First-principles data

Compound  Symmetry  Method  Result
Y3AuIn3Ge2  P-62m, No. 189  r2SCAN  germanium electric field gradient (Vzz) -10.8 ×10²¹ V/m²; EFG asymmetry parameter η at the Ge site 0.00; Ge quadrupolar coupling magnitude 51.2 MHz; highest NQR transition frequency for Ge 8.53 MHz
LaZnGa2Al  I-4m2, No. 119  r2SCAN  lanthanum electric field gradient (Vzz) 5.46 ×10²¹ V/m²; EFG asymmetry parameter η at the La site 0.00; La quadrupolar coupling magnitude 27.2 MHz; highest NQR transition frequency for La 5.83 MHz; zinc electric field gradient (Vzz) -3.29 ×10²¹ V/m²; EFG asymmetry parameter η at the Zn site 0.00
Tl2ZrW3O12  R-3m  r2SCAN  thallium electric field gradient (Vzz) 1.39 ×10²¹ V/m²; EFG asymmetry parameter η at the Tl site 0.00; zirconium electric field gradient (Vzz) -1.29 ×10²¹ V/m²; EFG asymmetry parameter η at the Zr site 0.00; Zr quadrupolar coupling magnitude 5.51 MHz; highest NQR transition frequency for Zr 1.65 MHz
CsThMo2O8Cl  P21/c, No. 14  r2SCAN  cesium electric field gradient (Vzz) 4.59 ×10²¹ V/m²; EFG asymmetry parameter η at the Cs site 0.79; Cs quadrupolar coupling magnitude 0.381 MHz; highest NQR transition frequency for Cs 0.076 MHz; thorium electric field gradient (Vzz) 27.0 ×10²¹ V/m²; EFG asymmetry parameter η at the Th site 0.55
La4NiAl3O12  I4/mmm, No. 139  r²SCAN+U  lanthanum electric field gradient (Vzz) 1.03 ×10²¹ V/m²; EFG asymmetry parameter η at the La site 0.22; La quadrupolar coupling magnitude 5.11 MHz; highest NQR transition frequency for La 1.09 MHz; nickel electric field gradient (Vzz) 11.7 ×10²¹ V/m²; EFG asymmetry parameter η at the Ni site 0.00
ScHfRuGa  P4mm, No. 99  r2SCAN  gallium electric field gradient (Vzz) 0.20 ×10²¹ V/m²; EFG asymmetry parameter η at the Ga site 0.00; Ga quadrupolar coupling magnitude 0.826 MHz; highest NQR transition frequency for Ga 0.413 MHz
Na2ZrSeS2  C2/m  r2SCAN  zirconium electric field gradient (Vzz) 1.01 ×10²¹ V/m²; EFG asymmetry parameter η at the Zr site 0.22; Zr quadrupolar coupling magnitude 4.29 MHz; highest NQR transition frequency for Zr 1.27 MHz; selenium electric field gradient (Vzz) -4.62 ×10²¹ V/m²; EFG asymmetry parameter η at the Se site 0.05
(N2H5)2(C2N8)  P-1, No. 2  r²SCAN+rVV10  carbon electric field gradient (Vzz) 1.13 ×10²¹ V/m²; EFG asymmetry parameter η at the C site 0.96